DFT results

- tetragonal AgGaS₂(110) grown on rhombohedral YOF(0001): r2SCAN+rVV10 with HSE06 band edges valence offset (film less substrate) 2.27 eV, conduction offset (film less substrate) -2.12 eV
- tetragonal FePt(100)/orthorhombic GdGaO₃(001) contact: r2SCAN+rVV10 with HSE06 band edges (remark: this method failed a lab check: a barrier's change between two metals on one substrate; 4f levels left out) electron barrier 2.28 eV, hole barrier 3.54 eV
- junction between MgₓZn₁₋ₓO (x = 0.1875) and MgₓZn₁₋ₓO (x = 0.375) on ZnO(0001): HSE06 with spin–orbit coupling (remark: this method failed a lab check: barrier for holes) hole barrier from the first layer into the second 0.221 eV
- cubic K₂O(111)/cubic Li₂Te(111) junction, lattice match 2: r2SCAN+rVV10 work of separation 0.695 J/m², shortest distance across 1.71 Å, interface dipole -1.20 eV
- cubic LaMg₃(111)/hexagonal Nb₂GaC(0001) junction: r2SCAN+rVV10 work of separation 2.83 J/m², shortest distance across 2.91 Å, contact potential -1.14 eV
- cubic LaAlO₃(110)/cubic CeO₂(110) junction: r2SCAN+rVV10 work of separation 1.48 J/m², shortest distance across 2.25 Å, interface dipole 1.62 eV
- Rh₂Si/GaAs(100) metal-semiconductor junction: r2SCAN interface energy 1.17 J/m²
- Hf(0001)/orthorhombic perovskite-structured LaScO₃(010) stack: r2SCAN+rVV10 with HSE06 band edges electron barrier 1.81 eV
- orthorhombic ZrO₂(110) grown on monoclinic Lu₂WO₆(001): r2SCAN+rVV10 with HSE06 band edges valence offset (film less substrate) 0.201 eV, conduction offset (film less substrate) 0.959 eV
- Pt(111)/baryte-structured BaSO₄(001) stack: r2SCAN+rVV10 (remark: this method failed a lab check: a work of adhesion's change between two substrates) work of separation 0.570 J/m², work of adhesion (at most twice the metal's surface energy) 0.568 J/m², contact angle 137 degrees
- trigonal PtSe₂(0001)/cubic LaRh₂(111) junction: r2SCAN+rVV10 work of separation 1.63 J/m², shortest distance across 2.31 Å, contact potential 1.91 eV
- PtS₂/GeH bilayer: r2SCAN+rVV10 with HSE06 band edges (remark: this method failed a lab check: barrier for holes) hole barrier from the lower sheet into the upper 1.79 eV
- cubic GaP(110) grown on cubic Y₂O₃(110): r2SCAN+rVV10 with HSE06 band edges valence offset (film less substrate) 3.05 eV, conduction offset (film less substrate) -0.417 eV
- tetragonal Ti₅Si₄(100)/TiO₂(110) [P4₂/mnm] junction: r2SCAN+rVV10 shortest distance across 1.98 Å, interface dipole -1.22 eV
- Mo(110)/rock salt-structured NbC(110) stack: r2SCAN+rVV10 work of separation 4.84 J/m², work of adhesion (at most twice the metal's surface energy) 4.84 J/m², contact angle 64.3 degrees, spacing 1.48 Å
- tetragonal BaS₃(001) grown on tetragonal PtS(101): r2SCAN+rVV10 with HSE06 band edges valence offset (film less substrate) -0.557 eV, conduction offset (film less substrate) 0.328 eV
- hexagonal MoN(112̄0)/trigonal SiO₂(101̄0) junction: r2SCAN+rVV10 shortest distance across 1.72 Å
- R-3m Ge4As2Te7(0001) on F-43m BN(110): r2SCAN+rVV10 work of separation 0.371 J/m², shortest distance across 3.30 Å, interface dipole -0.192 eV
- CuPd(110)/B-type pentoxide-structured Nb₂O₅(110) stack: r2SCAN+rVV10 with HSE06 band edges electron barrier 1.45 eV
- hexagonal Tc(101̄0)/tetragonal ZnSnP₂(101) junction: r2SCAN+rVV10 (remark: this method failed a lab check: work of separation) work of separation 2.87 J/m²
- Fm-3m CaO(100) on Pn-3m SiC2N4(100): r2SCAN+rVV10 with HSE06 band edges valence offset (film less substrate) -0.413 eV, conduction offset (film less substrate) -0.664 eV
- trigonal Si₃N₄(101̄0) grown on orthorhombic Sr₂Ta₂O₇(010): r2SCAN+rVV10 with HSE06 band edges valence offset (film less substrate) 1.73 eV, conduction offset (film less substrate) 3.51 eV
- hexagonal MoN(112̄0)/cubic ZnGa₂O₄(111) contact, lattice match 2: r2SCAN+rVV10 with HSE06 band edges (remark: this method failed a lab check: a barrier's change between two metals on one substrate) electron barrier 0.795 eV, hole barrier 3.62 eV
- cubic Ca(111)/hexagonal Sr(0001) junction: r2SCAN+rVV10 work of separation 0.942 J/m², shortest distance across 3.64 Å, contact potential 0.446 eV